DFT results

reaction Ru(cymene)(tmm)* → Ru(cymene)* + tmm* on Ru(0001) precovered with 10.1 H per nm², 1.59 nm² cell, cymene: p-cymene, tmm: trimethylenemethane by harmonic transition-state theory on optB88-vdW//rev-vdW-DF2 (remark: the same calculation in rev-vdW-DF2 missed its lab check on clean surfaces' barriers; the search may have missed a lower arrangement of the layer; the path may rise further; any barrier to entering the layer is left out; only an estimate, as no saddle converged; may be too fast, as any rise to the separated fragments isn't counted) -> log10 of the probability of reaction per impinging gas molecule at 300 °C, provided the layer does not block it 0.0